{"compound": "InAlN2", "space_group": "Pna21", "method": "HSE06", "HSE06 conduction-band complexity factor": 1, "HSE06 electron effective mass along the lightest direction [m0]": 0.23, "m_e* (HSE06, heaviest direction) [m0]": 0.26, "smallest HSE06 direct gap between the first and second conduction bands near the band edge [eV]": 2.62, "assured electron complexity factor (HSE06)": 1, "assured conduction-band density of states effective mass at the HSE06 level [m0]": 0.23}
{"compound": "face-centered cubic platinum(100)/hexagonal YGa₂(101̄1) interface, coincidence cell 4", "method": "r²SCAN+rVV10", "ideal work of separation [J m-2]": 4.49, "shortest nearest-neighbor distance across the interface [Å]": 2.40, "contact potential across the interface [eV]": 1.69}
{"compound": "B2 SmRh(110)/orthorhombic Ba₃P₄(010) interface", "method": "r²SCAN+rVV10", "remark": "this method failed a lab check: work of separation", "ideal work of separation [J m-2]": 1.27}
{"compound": "P-1 Te3SeO8(001) on Fd-3m Ge(110), fit 2", "method": "r²SCAN+rVV10", "ideal work of separation [J m-2]": 0.467, "shortest nearest-neighbor distance across the interface [Å]": 1.93, "interface dipole (ID) [eV]": -0.951}
{"compound": "tetragonal Si₃Ge(210) [diamond structure (310)]/orthorhombic Sr₂Sn(001) interface", "method": "r²SCAN+rVV10", "ideal work of separation [J m-2]": 1.82, "shortest nearest-neighbor distance across the interface [Å]": 2.77, "interface dipole (ID) [eV]": 2.38}
{"compound": "enargite-type copper selenophosphate (110)/hexagonal gallium nitride (101̄0) interface", "method": "r²SCAN+rVV10", "ideal work of separation [J m-2]": 0.825, "shortest nearest-neighbor distance across the interface [Å]": 1.90, "interface dipole (ID) [eV]": 0.214}
{"compound": "In(101) on Hf-ended SrHfO3(010) (orthorhombic perovskite structure)", "method": "r²SCAN+rVV10 with HSE06 band edges", "n-type SBH [eV]": 2.06}
{"compound": "cubic MgRh₂O₄(100)/orthorhombic barium indate (100) junction", "method": "r²SCAN+rVV10 with HSE06 band edges", "valence band lineup (MgRh₂O₄ measured from Ba₂In₂O₅) [eV]": 1.28, "conduction band lineup (MgRh₂O₄ measured from Ba₂In₂O₅) [eV]": 2.22}
{"compound": "tetragonal AlInAs₂(100) [zincblende (110)]/trigonal silica(011̄1) junction", "method": "r²SCAN+rVV10 with HSE06 band edges", "valence band lineup (AlInAs₂ measured from SiO₂) [eV]": 3.54, "conduction band lineup (AlInAs₂ measured from SiO₂) [eV]": -2.92}
{"compound": "VGe2 on Si(111)", "method": "r²SCAN with HSE06 band edges", "n-type SBH [eV]": 0.496, "p-type SBH [eV]": 0.623}
{"compound": "tetragonal La₄Mg", "space_group": "I4/mmm", "method": "r2SCAN", "volume per atom [Å³ per atom]": 35.8}
{"compound": "Cd0.3125Mg0.6875Te/In0.8125Al0.1875Sb on Cd0.3125Mg0.6875Te(110)", "method": "HSE06 + SOC", "valence band lineup (Cd₀.₃₁₂₅Mg₀.₆₈₇₅Te measured from In₀.₈₁₂₅Al₀.₁₈₇₅Sb) [eV]": -1.19, "calculated band gap E_g of Cd₀.₃₁₂₅Mg₀.₆₈₇₅Te [eV]": 2.36, "calculated band gap E_g of In₀.₈₁₂₅Al₀.₁₈₇₅Sb [eV]": 0.382}
{"compound": "triclinic Li₂Cu₃", "space_group": "P1̄", "method": "r2SCAN", "enthalpy of formation [eV/atom]": -0.02}
{"compound": "rhombohedral MgCdO₂", "space_group": "R3̄m", "system": "element: O", "method": "r2SCAN", "average O 1s screening shift [eV]": 1.39}
{"compound": "body-centered cubic potassium(110)/tetragonal copper gallium telluride (110) interface", "method": "r²SCAN+rVV10", "shortest nearest-neighbor distance across the interface [Å]": 3.06, "interface dipole (ID) [eV]": -2.33}
{"compound": "orthorhombic La₂TiO₅(001)/cubic silicon(110) interface", "method": "r²SCAN+rVV10", "ideal work of separation [J m-2]": 1.84, "shortest nearest-neighbor distance across the interface [Å]": 1.68, "interface dipole (ID) [eV]": -2.76}